Calculated properties

[DFT-PBE] La₄Zr₃O₁₂ [R3̄], biaxial ε∥ = -0.8%, (101̄0) plane: mean electron effective mass = 1.56 m_e
[rev-vdW-DF2] ZnSn3O4 [P4mm]: density = 5.700 g/cm³, mean distance to the nearest neighbour = 2.157 Å, lattice constant a = 3.869 Å, lattice constant c = 9.450 Å, mean distance from the Zn site to its 4 nearest neighbours = 2.007 Å
[LAK] MnSeTe [P21/c], +2.4% uniaxial strain along [001]: density of states within about 0.4 eV of the Fermi level = 0.504 states/eV per atom, spin polarisation near the Fermi level = 10.90 %, largest spin moment on one atom = 3.994 μB
[SCAN] pyrite-type HAlO₂: hole mass (harmonic mean over directions) = 1.116 m_e